According to HSE, ruthenium sesquisilicide(110) (#60) (terminated by Si over Si and 2 Ru, from the bulk band edges) has an ionization potential (IP) of 4.94 eV.

According to r²SCAN, rutile ruthenium dioxide(110) (terminated by O over Ru2O2) has a vertical relaxation of surface oxygen (negative towards the centre of the slab) of 0.00 Å.

At the HSE level, Ba2MgAs2(010) (#36) (terminated by Ba over As, from the bulk band edges) shows an ionization potential (IP) of 3.13 eV.

According to r²SCAN, a random solid solution of GdYTi2O7 (#227) has a site-averaged size of the atomic-sphere spin moment on gadolinium of 6.83 μ_B.

According to r2SCAN+rVV10 with HSE06 band edges, an O-for-N substitution in magnesium chloride diammoniate (#12) (μi fixed by the host's decomposition phases) (remark: The perfect crystal gains by a distortion that a defect or a carrier set off in another calculation, so it is probably unstable at 0 K, and these numbers are for the undistorted form) has a formation energy with the Fermi level at midgap of 2.31 eV.

According to r²SCAN, silicon pyrophosphate(0001) (#176) (terminated by half a plane of Si over 3 O) has a γ_surf of 1.25 J/m2.

According to r²SCAN, Ti3CrC2As2(0001) (#156) (terminated by Cr over C) has a work function φ of 4.15 eV.

According to r2SCAN with HSE06 band edges, a F-for-O substitution in magnesium orthotellurate (#148) (Wyckoff site 18f, x = 0.03, y = 0.2, z = 0.4) (remark: further charges may be stable) has an E_ZPL (hole capture, initial charge -1) of 3.83 eV, a lattice relaxation energy for hole capture by the -1 charge state of 1.38 eV, an average phonon energy for hole capture in charge state -1 of 61 meV, a lower-bound Huang-Rhys factor for capture of a hole by the defect with charge -1 of 22.7, a classical activation energy for non-radiative capture of a hole by the defect with charge -1 of 1.08 eV and a luminescence band maximum for radiative capture of a hole by the defect with charge -1 of 2.45 eV.

At the r2SCAN+rVV10 level, a random alloy of Bi1.75Cr0.25S3 (P1) (remark: The cell didn't keep the structure that is given, since its atoms moved up to 1.4 Å from their sites, so its values are those of a distorted form) shows a mean atomic volume of 25.4 Å3/atom.

According to r2SCAN with HSE06 band edges, interstitial H in ScVO4 (Cmcm) has an E(+/0) - E_VBM of 3.45 eV and an E_CBM - E(+/0) of 1.17 eV.

According to r2SCAN+rVV10, the (100) surface of rock-salt LaS (Fm-3m) (ending in LaS over LaS) has a γ_surf of 0.80 J/m2.

At the r²SCAN level, Ba2PtZn3(001) (#69) (terminated by half a plane of Ba over 2 Zn) shows a vertical relaxation of surface barium (negative towards the centre of the slab) of -0.15 Å.

At the r²SCAN level, a neutral Nb monovacancy in BaNb8O14 (#55) (Wyckoff 8i, x = 0.12, y = 0.58, z = 0.23, niobium-rich growth) shows an E_f (unrelaxed) of 6.45 eV.

According to r²SCAN, KCdZn2(BO3)2F(11-20) (#163) (terminated by O over O) has a calculated forbidden gap width at the crystal surface of 2.40 eV.

At the r2SCAN+rVV10 level, Sb2F13 (#2) shows a net magnetic moment μ of 0.07 μB/atom.

According to r²SCAN, lanthanum tantalate(100) (#36) (terminated by LaTaO4 over LaTaO4, from the bulk band edges) has an ionization potential (IP) of 6.13 eV.